crystal & case & functional & remark & result \\
\hline
8-formula-unit SrHfO3 perovskite supercell with 6 Ca substituted for Sr & 1 SQS cell, unstressed, sp. gr. P21/m, a_pc ≤ b_pc ≤ c_pc & PBEsol on r2SCAN+rVV10 geometries & not checked against measurements & avg. Hf Born effective charge (BEC, aa component) 5.60 e; average Hf Born charge Z* parallel to b 5.61 e; mean Z*_cc(Hf) 5.68 e; avg. O Born effective charge (BEC, aa component) -2.66 e; average O Born charge Z* parallel to b -2.69 e; mean Z*_cc(O) -2.72 e \\
perovskite CaTiO3 with 4 Hf for Ti in 8 formula units & one quasi-random cell, stress-free, space group P1, pseudocubic axes a ≤ b ≤ c & PBEsol on r2SCAN+rVV10 geometries & not checked against measurements & avg. Hf Born effective charge (BEC, aa component) 5.91 e; average Hf Born charge Z* parallel to b 5.98 e; mean Z*_cc(Hf) 5.94 e; avg. O Born effective charge (BEC, aa component) -2.77 e; average O Born charge Z* parallel to b -2.80 e; mean Z*_cc(O) -2.80 e \\
rutile TiO2/HfO2 (001) superlattice & 1 and 3 cation planes in turn, stress-free, space group Cmmm, the ideal rutile cell's axes a ≤ b & PBEsol on r2SCAN+rVV10 geometries & not checked against measurements & avg. Hf Born effective charge (BEC, aa component) 5.54 e; average Hf Born charge Z* parallel to b 5.54 e; mean Z*_cc(Hf) 6.53 e; avg. Ti Born effective charge (BEC, aa component) 5.86 e; average Ti Born charge Z* parallel to b 5.86 e; mean Z*_cc(Ti) 6.58 e \\